diffusion Monte Carlo on cohesion (with LDA's fixed nodes) predicts that Cs2O2 [Immm] has an E_coh (DMC) of 2.91 eV per atom.
diffusion Monte Carlo on cohesion (with LDA's fixed nodes) gives SbHPOCl3F6 [Pnma] an E_coh (DMC) of 3.40 eV per atom.
diffusion Monte Carlo on cohesion (with LDA's fixed nodes) predicts that Rb2Ca(TeO3)2 [R-3m] has an E_coh (DMC) of 3.96 eV per atom.
diffusion Monte Carlo on cohesion (with LDA's fixed nodes) predicts that NH4HCO2 [Pc] has an E_coh (DMC) of 4.05 eV per atom.
diffusion Monte Carlo on cohesion (with LDA's fixed nodes) gives LiSi2N3 [Cmc21] an E_coh (DMC) of 5.62 eV per atom.
diffusion Monte Carlo on cohesion (with LDA's fixed nodes) gives LiAsTeO6 [P312] an E_coh (DMC) of 3.88 eV per atom.
diffusion Monte Carlo on cohesion (with LDA's fixed nodes) gives Ba2MgSi2O7 [P-421m] an E_coh (DMC) of 6.11 eV per atom.
diffusion Monte Carlo on cohesion (with LDA's fixed nodes) predicts that CaIF [P4/nmm] has an E_coh (DMC) of 4.49 eV per atom.